First-principles data

With HSE, we obtain for a Si dangling bond (backed by three Si, a model of the Pb1 centre) near the interface of SiO2 on Si(001) (model 2) (1.1 Å into the Si from interface 2, total charge 0, reaction: Si• + H2 → Si-H + H) (remark: one path at one site in one model; this method missed its lab check) a reaction energy referenced to isolated reactants, with the products fully separated of 1.23 eV.
Calculations on near-interface Si dangling bond (back bonds: 2 Si, 1 O) in Al2O3 on Si(001) (0.6 Å into the Si from interface 1, the upper (001) face of Si against Al2O3, total charge 0, reaction: Si• + HF → Si-F + H) with HISS (remark: one path at one site in one model; not checked against measurements) yield a reaction energy referenced to isolated reactants, with the products fully separated of 0.06 eV.
With HSE, we obtain for a Ga dangling bond (backed by three N) near the interface of SiO2 on the polar faces of Al0.25Ga0.75N (0.6 Å into the Al0.25Ga0.75N from interface 1, the metal face, (0001), of Al0.25Ga0.75N against SiO2, total charge 0, reaction: Ga• + HCl → Ga-Cl + H) (remark: one path at one site in one model; not checked against measurements) a reaction energy referenced to isolated reactants, with the products fully separated of 0.12 eV.
With HISS, we obtain for an As dangling bond (backed by two Ga and one Al) near the interface of Al2O3 on As-terminated GaAs(001) (1.0 Å into the GaAs from interface 2, the lower As-terminated (001) face of GaAs against Al2O3, total charge 0, reaction: As-H + HF → As-F + H2) (remark: one path at one site in one model; an end point may not be fully relaxed; not checked against measurements) a reaction energy referenced to isolated reactants, with the products fully separated of -0.30 eV.